Computed values

Crystal & Space group & Theory & Cell volume per atom [A^3/atom] \\
\hline
Ru$_{2}$Si & P6$_{3}$/mmc, No. 194 & PET-OMat-S (machine-learned potential) & 13 \\